Computed values

compound  symmetry  case  theory  remark  result
single W adatom on the W_0.75Mo_0.25 surface alloy on W(110) (alloyed in the top layer only)  -  -  RPBE  the same calculation in r2SCAN+rVV10 missed its lab check on metal adatoms; the added element's arrangement is assumed  adsorption energy from the free atom (negative if bound) -6.407 eV
substitutional Si on the C site near the SiO2/4H-SiC(1-100) interface  -  0.2 Å into the amorphous SiO2 from interface 2, at a site bonded to 1 O + 3 Si  HSE  one site in one model; one charge is only metastable; this method missed its lab check  transition level above valence band of 4H-SiC (0/-1) 3.51 eV; transition level below conduction band of 4H-SiC (0/-1) -0.38 eV; transition level above valence band of amorphous SiO2 (0/-1) 6.01 eV; transition level below conduction band of amorphous SiO2 (0/-1) 1.46 eV; transition level above valence band of 4H-SiC (-1/-2) 3.87 eV; transition level below conduction band of 4H-SiC (-1/-2) -0.73 eV
the reaction Rh(CH2CHCH2)(CO)* → Rh(CO)* + CH2CHCH2* on Al/Rh-terminated RhAl(110) precovered with 4.9 AlCl per nm²  -  1.01 nm² cell  harmonic transition-state theory on RPBE//rev-vdW-DF2  an adsorbed state may be short-lived  log10 of the forward rate constant in s⁻¹ (200 °C) 9.2; log10 of the forward rate constant in s⁻¹ (300 °C) 9.9; log10 of the forward rate constant in s⁻¹ (400 °C) 10.4
alpha-Al2O3  R-3c, rhombohedral  defect pair of a C substitutional on O and an Y substitutional on Al, charge +1, spin 1/2, about C1 symmetry, nucleus: Al with 5 O at 1.86 to 1.99 Å and 1 C at 2.10 Å, 2.1 Å from the atom with the most spin  HSE  a lower, rearranged state exists  quadrupole coupling eQVzz/h of ²⁷Al -3.53 MHz; field-gradient asymmetry η 0.68; net spin on the atom (in its Voronoi cell) 0.031 electrons; net s spin on the atom (in its PAW sphere) 0.005 electrons; net p spin on the atom (in its PAW sphere) 0.011 electrons; net d spin on the atom (in its PAW sphere) 0.007 electrons